[PBEsol+DMFT at 600 K with a fixed double counting] CoThP (space group P63/mmc, hexagonal), double counting: fixed, kelvin: 600: spectral weight on magnetic ions normalised to the total at the poorer edge of the DMFT energy gap, assigned 0 if there is no gap or a broad band sets it = 0.0 %
[r²SCAN] rock-salt CaTe (space group Fm-3m): mass density = 4.29 g/cm³, cohesive energy Ec = 4.10 eV/atom [observed: density = 4.33 g/cm³ (B1), cohesive energy = 662 kJ/mol (heats of formation)]